Simulation summary

When PbCrSn2Cl8 (P-1) is calculated with r²SCAN+U+rVV10, the shortest Cr–Cl bond length is 2.42 Å, the shortest Sn–Cl bond length is 2.58 Å and the shortest Pb–Cl bond length is 2.82 Å.
We ran r2SCAN on FeCo3Ni8 (P-31m) and found that its NN Ni–Ni separation is 2.46 Å, its NN Co–Co separation is 2.47 Å and its shortest Fe–Ni bond length is 2.47 Å.